Calculated properties

Calculations on PbPdO$_{2}$ in Imma with DFT-r2SCAN yield a single-crystal elastic constant C11 of 226 GPa, a single-crystal elastic constant C12 of 75.9 GPa, a single-crystal elastic constant C13 of 72.6 GPa, a single-crystal elastic constant C22 of 141 GPa, a single-crystal elastic constant C23 of 84.0 GPa and a single-crystal elastic constant C33 of 92.4 GPa. With DFT-r2SCAN, we obtain for Ag$_{2}$Au$_{3}$Zn$_{7}$ in P2/m a width of the hyperbolic region of 0.00 eV and a mean ε2 over 800–2500 nm (interband only, no Drude term) of 25. With r2SCAN+rVV10, we obtain for C$_{12}$H$_{14}$BrCuN$_{2}$ in P-1 a mean net atomic charge of N from Bader analysis of -1.32 e, a mean net atomic charge of H from Bader analysis of 0.06 e, a mean net atomic charge of Cu from Bader analysis of 0.61 e, a mean net atomic charge of C from Bader analysis of 0.15 e and a mean net atomic charge of Br from Bader analysis of -0.70 e. Calculations on PrPt$_{2}$B$_{2}$C in I4/mmm with DFT-r2SCAN yield a Re(ε) at 633 nm of 4.7 and an imaginary permittivity ε″ at 633 nm of 12. With DFT-r2SCAN, we obtain for KTaSi$_{3}$O$_{9}$ in P-6c2 a m$_{e}$* of 3.50 mₑ. Calculations on ScRhZn in Cmcm with DFT-r2SCAN yield a single-crystal elastic constant C44 of 47.9 GPa, a single-crystal elastic constant C55 of 65.4 GPa and a single-crystal elastic constant C66 of 41.5 GPa. Calculations on NaGdPd2F8 in I422 with DFT-r2SCAN yield a net magnetization of 0.50 T. With DFT-r2SCAN, we obtain for ScCu$_{2}$Al in Fm-3m a bulk modulus B$_{0}$ of 119 GPa.